Calculated properties

Compound; Space group; Functional; Result
orthorhombic VMn2NaF8; Cmmm, no. 65; r2SCAN+U; maximum local spin magnetic moment μ_spin within a sphere 4.23 μ_B
monoclinic PaK3Br6; P2_1/c, no. 14; r2SCAN+rVV10; "mean K Bader volume 22.2 Å³; mean Pa Bader volume 23.5 Å³; mean Br Bader volume 44.9 Å³"
orthorhombic SnSrBaGe; Amm2, no. 38; r2SCAN; "optical dielectric constant (real part, 633 nm) 14; imaginary permittivity ε″ at 633 nm 15"
triclinic C30H32N2; P-1, no. 2; r2SCAN+rVV10; volume per atom 8.8 Å3/atom